Simulation summary

When AgInZrTe3 [P21/m] is calculated with mBEEF (remark: doubtful: so small a gap may close between the k-points), the calculated energy gap is 0.1 eV.